Calculated properties

Within r²SCAN with spin–orbit coupling, Mn2Fe7 (P-3m1) is found to have a Mn orbital moment for magnetization along the c axis of -0.003 μB and an orbital moment of Mn for a-axis magnetisation of -0.002 μB.
MgMnPd6 (P4/mmm) was studied in r²SCAN with spin–orbit coupling, where its Mn orbital moment for magnetization along the c axis equals 0.014 μB and its orbital moment of Mn for a-axis magnetisation equals 0.014 μB.
Within r²SCAN with spin–orbit coupling, La$_2$MnCuN (No. 123) is found to have a Mn orbital moment for magnetization along the c axis of -0.005 μB and an orbital moment of Mn for a-axis magnetisation of 0.003 μB.
Within r²SCAN with spin–orbit coupling, TiTaFe$_2$ (No. 123) is found to have a Ti orbital moment for magnetization along the c axis of -0.034 μB, a Ta orbital moment for magnetization along the c axis of -0.006 μB, an orbital moment of Ti for a-axis magnetisation of -0.023 μB and an orbital moment of Ta for a-axis magnetisation of -0.014 μB.
Ca$_2$FeO$_3$Br (No. 129) was studied in r²SCAN with spin–orbit coupling, where its Fe orbital moment for magnetization along the c axis equals 0.016 μB and its Fe orbital moment for magnetization along [110] equals 0.016 μB.
Cu6FeTiSe8 (P-42m, no. 111) was studied in r²SCAN with spin–orbit coupling, where its Fe orbital moment for magnetization along the c axis equals 0.072 μB and its orbital moment of Fe for a-axis magnetisation equals 0.070 μB.
Within r²SCAN with spin–orbit coupling, KLiMn$_2$Si$_4$O$_{12}$ (No. 12) is found to have a m$_L$(Mn) with the spin axis along [1 0 −0.96] of -0.001 μB.
MnRhZn$_4$ (No. 71) was studied in r²SCAN with spin–orbit coupling, where its orbital moment of Mn for a-axis magnetisation equals 0.016 μB and its m$_L$(Mn) with the spin axis along [0 0.12 1] equals 0.020 μB.